| Formula | Case | Functional | Remark | Core-level I 3d5/2 binding-energy shift (relative to I bonded to Ti in gaseous titanium tetraiodide, after adding the adsorbate-free surface's work function) [eV] | Initial-state part of the I 3d5/2 shift (relative to I bonded to Ti in gaseous titanium tetraiodide, after adding the adsorbate-free surface's work function) [eV] | Final-state (screening) part of the I 3d5/2 shift (relative to I bonded to Ti in gaseous titanium tetraiodide, after adding the adsorbate-free surface's work function) [eV] |
|---|---|---|---|---|---|---|
| clean Ir(111) | I atom (bonded to Ti, and to 2 Ir of the surface; one of 2 alike) of intact adsorbed TiI4, surface coverage 0.98 nm⁻² | r2SCAN ΔSCF on r2SCAN+rVV10 geometries | not checked against measurements; partly dissociated, with a bond stretched by over 18%; at best metastable, as a reacted form is lower | -0.93 | 1.65 | -2.58 |